We ran r2SCAN on DyCrO4 (I41/amd) (remark: 4f levels left out) and found that its total magnetic moment μ_tot excluding 4f electrons is 1 μB per formula unit, its magnetization excluding 4f moments is 0.15 T and its percent spin polarization at the Fermi level excluding 4f moments is 100.